First-principles data

[RPBE] interfacial diffusion of Pt at the Cu(111)/TaN(0001) coincidence interface with Ta-terminated WC-type TaN, 4:3 heterointerface supercell, azimuthal angle 30°, misfit strain of -0.6% and -0.6% accommodated in TaN (remark: the same calculation in r2SCAN missed its lab check; an idealized interface; may depend on the cell's width): migration barrier of the Pt_Cu–V_Cu complex in the [-101] direction = 0.80 eV, migration barrier of the Pt_Cu–V_Cu complex in the [1-21] direction = 0.80 eV